Compound  Space group  Case  Method  Remark  Near-Fermi-level density of states (DOS, window half-width ≈ 0.2 eV) [states/eV per atom]
ZrNb2Mo2  -  (001) film, about 9 Å thick (on the ordered crystal's own axes), with Ta for the outermost Mo  HSEsol  -  0.941
ScPdAg  I4mm  (110) slab, 9.7 Å film  PBEsol  doubtful  0.623
Ti5Ru4Zn  P4/mmm  (110) surface, 8.6 Å film  PBEsol  -  0.810
Zr5Zn  P4/mmm  -  r2SCAN  -  1.231